Formula  Symmetry  Method  Spectral width of the transparent region above the lowest plasmon frequency [eV]  Width of the energy window where the principal components of Re ε differ in sign [eV]  Chroma in the L*a*b* color space  Lightness L*  CIELAB a*  b* value
Mn2LuPbTe8  No. 38  r2SCAN+rVV10  0.00  1.47  12  63  -5  -10
Nd2CaB15H2  No. 139  r2SCAN meta-GGA  0.54  0.35  22  42  -5  -22
Ni4LaSr3H12  No. 229  r2SCAN meta-GGA  0.00  0.00  7  62  -7  1
BaAg6Mg2Ge4O12  C2/m  r2SCAN meta-GGA  1.56  1.71  44  44  43  9
Al2La3O7  No. 139  r2SCAN+rVV10  0.07  0.44  10  38  8  -7
Ge4NbWN8  No. 51  r2SCAN meta-GGA  1.51  0.32  3  55  2  -2
Hf2YCaN4  No. 166  r2SCAN meta-GGA  0.97  0.09  31  37  19  -24
GeTeS2  No. 57  r2SCAN+rVV10  0.32  2.04  22  61  1  22
NaSc2ZrO2N2  R-3m  r2SCAN+rVV10  0.10  1.29  24  64  -9  22
CaHfZrN3  P3m1  r2SCAN meta-GGA  0.19  0.44  17  49  17  0.0
ZrLaN2  No. 227  r2SCAN meta-GGA  0.21  0.00  48  43  46  -11
Ac4AsS3  No. 65  r2SCAN meta-GGA  0.36  0.00  51  42  51  0.0
Hf4MgS8  No. 216  r2SCAN+rVV10  0.00  0.00  13  50  -1  -13
K2C6F  P-3m1  r2SCAN meta-GGA  0.92  1.42  48  80  -15  46
Cu2LiSi  No. 225  r2SCAN meta-GGA  0.00  0.00  45  56  40  -21
YSc6Se8  Immm  r2SCAN meta-GGA  0.00  0.00  30  36  14  -26
K2GeH3  P3m1  r2SCAN meta-GGA  1.63  1.00  27  39  7  26
Ag3Rb10O4  No. 166  r2SCAN+rVV10  0.62  0.39  39  37  39  3
layered perovskite distrontium iridium tetroxide  -  r2SCAN meta-GGA  0.69  0.85  4  55  -3  -3
simple cubic barium bismuthate  -  r2SCAN meta-GGA  0.93  0.00  27  25  -5  -26
Rb3O  No. 193  r2SCAN meta-GGA  0.16  0.00  28  42  3  28
Si13C14P  No. 146  r2SCAN meta-GGA  1.49  0.00  9  45  -3  -8
Al22Cu10Li29Na3  No. 217  r2SCAN meta-GGA  0.00  0.00  34  62  27  -21
ScNb3O8  P-4m2  r2SCAN meta-GGA  1.89  0.89  9  45  -3  -9
Nb3Hg2Ag2Sr2O10  No. 65  r2SCAN+rVV10  1.08  0.92  9  54  4  8